We ran r2SCAN ΔSCF on a defect pair of an As substitutional and a Sb substitutional in germanium-I (at the measured lattice, charge 0, atom: Ge with 1 As at 2.43 Å and 3 Ge at 2.45 to 2.46 Å, 2.4 Å from the defect) (remark: such values missed their lab check; one k-point can split like atoms by about 0.3 eV) and found that its change in germanium 2p binding energy from its perfect-crystal value is 0.03 eV, its initial-state contribution to the Ge 2p core-level shift relative to the perfect crystal is 0.08 eV and its final-state contribution to the Ge 2p core-level shift relative to the perfect crystal is -0.05 eV. We ran HSE06 ΔSCF on a Ge atom (bonded to 1 Si at 2.40 Å and 2 Ge at 2.44 to 2.58 Å; 2.1 Å from the defect's centre; 6.3 Å into the Si0.5Ge0.5 from the interface) at a Si vacancy (charge 0; 4.9 Å into the Si0.5Ge0.5 from the interface) in a stack of fully strained Si0.5Ge0.5 epilayer on (001)-oriented silicon (remark: atoms' shifts narrowly missed their lab check; one small model of the interface) and found that its Ge 2p binding energy shift with respect to the same atom without the defect is -0.06 eV.